HSE06 predicts that KO2Sc in P63/mmc, no. 194 has a calculated bandgap energy of 5.5 eV.